| crystal | space group | system | measured | method | remark | result |
|---|---|---|---|---|---|---|
| L12-ordered Au3Cu | - | Hf on the Au site, 1 in every 24 substituted | - | r2SCAN meta-GGA | - | density of states within about 0.4 eV of the Fermi level 0.333 states/eV per atom |
| SrMgH4 | Cmc21 | (0 1 0)-oriented surface, 19.9 Å slab | - | PBEsol+D3(BJ) | - | calculated smallest direct gap 2.956 eV |
| Fe3AlSi2 | P4/mmm | - | - | PBEsol+DMFT | - | largest lasting moment of a d shell in the paramagnet 0.153 μB; largest instantaneous moment of a d shell 1.575 μB; mass enhancement of the quasiparticles 1.294 |
| Sc4HfN5 | Immm | (0 1 0)-oriented surface, 4.5 Å slab | - | r2SCAN meta-GGA | - | surface energy 1.52 J/m2 |
| SnSiGe2 | P3m1 | neutral Ge-on-Si antisite (next to 1 Ge and 3 Sn), 32-atom supercell, referenced to the pure elements | - | PBEsol+D3(BJ) | doubtful | formation energy -0.15 eV |
| La2Rh4AuAs3 | P-4m2 | neutral vacant Rh site (site 3 of 3), 30-atom supercell, referenced to the pure elements | - | r2SCAN+SOC | doubtful: it includes the strain energy of another functional's geometry | formation energy -0.40 eV |
| Ru2ZnO6 | P42/mnm | Ir on the Ru site, 1 in every 8 substituted | - | rVV10 | doubtful: it includes the strain energy of another functional's geometry | substitution energy 0.77 eV |
| CaTi2O4-type magnesium aluminate | - | Ge on the Mg site, 1 in every 6 substituted | - | HSE06 hybrid DFT | - | lattice constant a 2.799 Å; lattice constant b 9.213 Å; lattice constant c 9.444 Å; mean distance from the doped site to its 6 nearest neighbours 2.283 Å; change in volume per atom 2.491 % |
| YAgPb2S4 | P2/m | - | - | MACE-MPA-0 (machine-learned potential) | - | formation energy -0.88 eV/atom |
| Mg3BN3 (magnesium boron nitride) | P4/mmm | (1 1 0)-oriented surface, 8.7 Å slab | - | r2SCAN meta-GGA | - | calculated smallest direct gap 1.292 eV |
| UPS | P4/nmm | - | ordered moment = 1.6 μB (ZrSiS type, for U) | LDA+SOC | - | density of states within about 0.2 eV of the Fermi level 1.764 states/eV per atom; largest spin moment on one atom 0.486 μB; largest orbital moment on one atom, in size 0.482 μB |
| CuAu2Te4 | C2/m | neutral vacant Cu site, periodic cell with 28 atoms | - | DFT (PBEsol) | - | mean outward shift of the defect site's first shell of neighbours -0.071 Å; largest shift of a host atom 0.094 Å |
| Sn4Si3Ge5 | Cm | Ga on the Sn site (site 2 of 4), 12.5% Ga-doped | - | r2SCAN meta-GGA | - | lattice constant a 21.57 Å; lattice constant b 4.109 Å; lattice constant c 6.858 Å; mean distance from the doped site to its 4 nearest neighbours 2.525 Å; change in volume per atom -2.110 % |
| RaFeTeO6 | P312 | neutral Fe self-interstitial, 27-atom supercell, referenced to the pure elements | - | r2SCAN meta-GGA | - | formation energy 0.86 eV |
| TiRh5 | Cmmm | (100) surface, 7.6 Å film | - | BLYP | doubtful: it includes the strain energy of another functional's geometry | surface energy 1.76 J/m2 |
| Sc2VNi9 | P4/mmm | Zr on the vanadium site, 1 in every 4 substituted | - | r2SCAN meta-GGA | - | substitution energy -0.46 eV |
| CrMnSb2O8 | Cmmm | (0 1 0)-oriented surface, 9.9 Å slab | - | DFT (PBEsol) | not the ground state | calculated band gap 0.00 eV |
| MgScCu2Ga2 | P-3m1 | neutral vacant Mg site, periodic cell with 36 atoms | - | r2SCAN meta-GGA | - | density of states within about 0.4 eV of the Fermi level 0.452 states/eV per atom |
| SrV2O6 (strontium metavanadate) | C2/m | - | - | r2SCAN meta-GGA | - | shortest distance between two atoms 1.656 Å |
| YCuO3 | Pbcm | - | - | DFT (PBEsol) | - | hole mass (harmonic mean over directions) 1.210 m_e; shear modulus (Hill average) 65.00 GPa; Young's modulus (Hill average) 169.2 GPa; Poisson's ratio (Hill average) 0.301; longitudinal speed of sound in a polycrystal 6.393 km/s |
| Ca2Mg3Au2Ga | Cm | (0 1 0)-oriented surface, 10.9 Å slab | - | WC | doubtful: it includes the strain energy of another functional's geometry | surface energy 1.08 J/m2 |
| Ca2RuZn6 | P-3m1 | - | - | DFT (PBEsol) | - | lowest optical phonon at the zone centre (negative if imaginary) 86.98 cm⁻¹ |
| MgCu2SiSe3Te | Cm | (0 1 0)-oriented surface, 8.2 Å slab | - | DFT (PBEsol) | - | surface energy 0.51 J/m2 |
| La2PbGe2 | P4/mbm | - | - | revTPSS | doubtful: it includes the strain energy of another functional's geometry | formation energy -0.84 eV/atom |
| WCr2 | - | (10-10) film, about 8 Å thick | - | DFT (PBEsol) | - | density of states within about 0.2 eV of the Fermi level 1.215 states/eV per atom |
| CaIn2Bi2 | P63/mmc | La substituting for Ca, 1 in 6 | - | PET-OMat-S (machine-learned potential) | - | substitution energy -0.31 eV |
| VSi2 (vanadium disilicide) | P3212 | Bi on the vanadium site, 1 in every 9 substituted | - | MACE-MPA-0 (machine-learned potential) | - | substitution energy 6.51 eV |
| M-terbium tantalate | - | (0 1 0)-oriented surface, 10.9 Å slab | - | DFT (PBEsol) | - | mean distance to the nearest neighbour 1.935 Å; distance between the film's outermost nuclei 10.15 Å; shortest distance between two atoms 1.841 Å |
| Sn3Ge2 | Cm | - | - | DFT (PBEsol) | - | density of states within about 0.4 eV of the Fermi level 0.446 states/eV per atom |
| Ba4Cu3O6Se | Im-3m | neutral Ar interstitial, periodic cell with 28 atoms | - | r2SCAN-L | - | density of states within about 0.4 eV of the Fermi level 0.182 states/eV per atom |
| CaVGe3 | P63/mmc | (10-10)-oriented surface, 10.6 Å slab | - | DFT (PBEsol) | - | density of states within about 0.2 eV of the Fermi level 0.367 states/eV per atom |
| La2AuP2O | C2/m | (1 1 0)-oriented surface, 11.9 Å slab | - | MS1 | - | electron affinity 2.30 eV |